Simulation summary

The recoil ejection of H from the surface of Si(111):H (1 H per top Si) + 3.5 HF/nm² (kick along the outward normal to the H atom, which has 1 H-Si bond to the surface and is outermost, 1.15 nm² cell at 0 K, one trajectory after a recoil of 4.511 eV) was studied in r2SCAN molecular dynamics, where its greatest force pulling the H back equals 2.77 eV/Å, its rise of the H at the greatest force equals 1.06 Å, its angle of its flight from the normal (as the H comes clear) equals 48 degrees, its kinetic energy of its lateral motion (as the H comes clear) equals 0.29 eV, its kinetic energy of the slab (as the H comes clear) equals 0.07 eV and its largest displacement in the slab (as the H comes clear) equals 0.22 Å. Within r2SCAN molecular dynamics, the recoil ejection of H from the surface of initially clean Cu(111) surface with H at a coverage of 1.5 × 10¹⁴ cm⁻² (kick along the outward normal to the H atom, which has 3 H-Cu bonds to the surface and is outermost, 0.66 nm² cell at 0 K, one trajectory after a recoil of 2.719 eV) is found to have a greatest force pulling the H back of 1.91 eV/Å, a rise of the H at the greatest force of 0.89 Å, an angle of its flight from the normal (as the H comes clear) of 2 degrees, a kinetic energy of its lateral motion (as the H comes clear) of 0.00 eV, a kinetic energy of the slab (as the H comes clear) of 0.01 eV and a largest displacement in the slab (as the H comes clear) of 0.01 Å.